DFT results

(110)-oriented ScPd6Ga2 surface (C2/m), 7.7 Å thick by DFT-HSE06 => WF 4.49 eV